Calculated properties

formula & space group & theory & nearest-neighbour bond length d(Al–Ge) [Å] & distance between nearest germanium atoms [Å] & nearest-neighbour bond length d(Ca–Ge) [Å] \\
\hline
Ca$_{3}$Al$_{2}$Ge$_{4}$ & C2/m & r²SCAN & 2.50 & 2.59 & 2.93 \\